compound	symmetry	method	result	experiment
ZnTeO3	Pbca	r²SCAN	density 5.56 g/cc; signed distance to the hull of all other phases (positive above) 0 meV per atom; cohesive energy 3.78 eV/atom	density = 5.31 g/cm³ (experimental, not X-ray density)
La2Te	I4/mmm	GGA-PBEsol	density 7.35 g/cc; signed distance to the hull of all other phases (positive above) -15 meV per atom; electronic DOS g(EF) 0.97 per eV per atom	-